{"compound": "O-site vacancy in 5:1 Ga:Zn amorphous oxide (cation atomic ratio)", "system": "simulation cell of 174 atoms, sample ID 1", "method": "HSE06 hybrid DFT", "remark": "a learned potential made the glass; not checked against measurements; the RPA puts such levels lower in energy; corrected for the glass's own relaxation", "trap depth below E_C of the (+2/0) level, with the energetically preferred site taken for each charge [eV]": 0.25}